First-principles data

According to r2SCAN+rVV10, ordered In0.5Al0.5F2 [P4/mbm] has a D_calc of 4.50 g/cm³ and a cohesive energy of the solid of 4.85 eV per atom. According to r2SCAN+rVV10, a Hf3 Ru8 Sn2 Ti3(110) slab [Pm-3m] has a surface energy γ of 2.63 J/m². At the hybrid DFT (HSE06) level, Se3 Sr1 Zr1 [Pnma] shows a mean atomic volume of 26.1 Å3/atom. At the DFT (r2SCAN) level, Al1 Pt1 Ta1 [Imma] shows a shear modulus of 131 GPa and a Young's modulus of elasticity of 331 GPa. According to DFT (r2SCAN), Co2 Nb3 Si4 Ta1 [Pmm2] has a mean formation energy of a set of vacancies of 2.30 eV. According to DFT (r2SCAN), O4 Rb3 V1 [P2_13] has a mean atomic volume of 20.0 Å3/atom. According to DFT (r2SCAN), a Cu2 Ge1 O3(010) slab [Cc] has a surface energy γ of 0.12 J/m². At the the study of doping limits (r2SCAN+rVV10, against HSE06's band edges) level, Al1 Ga1 Te3 [Cc] shows an E_F − E_V at the p-type doping limit of -0.17 eV, an n-type doping limit below the conduction band minimum of 0.33 eV and a lower of the n-type and p-type doping limits of -0.17 eV. At the DFT (r2SCAN) level, a Pb2 Ra1 Se2 Te1(01-13) slab [P-3m1] shows a surface energy γ of 0.27 J/m². At the hybrid DFT (HSE06) level, Ag1 Cu1 Si1 Te4 Zn1 [I-4] shows a theoretical band gap of 1.64 eV. At the DFT (r2SCAN) level, a Bi26 In1 Mg32(0001) slab [P-31m] (slab: large) shows a r2SCAN-calculated adsorption energy E_ads for NH3 of -0.43 eV. At the r2SCAN+rVV10 level, monoclinic GaAlO3 [C2/m] shows a D_calc of 4.92 g/cm³, a formation energy ΔE_cp relative to the most competing phases of 6 meV atom⁻¹ and a cohesive energy of the solid of 5.82 eV per atom. At the r2SCAN+rVV10 level, Al2 Sc1 Se4 [P-3m1] shows a D_calc of 4.07 g/cm³, a formation energy ΔE_cp relative to the most competing phases of 86 meV atom⁻¹, a cohesive energy of the solid of 4.43 eV per atom and a total DOS at the Fermi energy of 0.32 per eV per atom. At the DFT (r2SCAN) level, an O8 Tl1 W2 Y1(114) slab [I-4] (remark: perhaps lowered by a distortion) shows a surface energy γ of 0.31 J/m². According to a learned potential, on slabs that it relaxed and DFT didn't, Ru1 Si1 V1 [Pnma] (face: (1 1 2)) has a ⟨γ⟩_Wulff (MLIP-relaxed slabs, not DFT-relaxed) of 2.61 J/m², an area fraction of the dominant facet family in the Wulff shape (MLIP-relaxed slabs, no DFT relaxation) of 25 %, a flatness of the equilibrium crystal shape from slabs relaxed with a machine-learning potential rather than DFT of 1.07, an elongation of the Wulff construction from slabs optimized with a machine learning interatomic potential but not with DFT of 1.01, a Wulff shape sphericity (MLIP-relaxed slabs, no DFT relaxation) of 0.97 and a Wulff area fraction of {112} from slabs relaxed with a machine-learned potential and not with DFT of 25 %. According to DFT (r2SCAN), RbKVSeO5F [P21/c] has a total magnetic moment per atom of 0.00 μB per atom.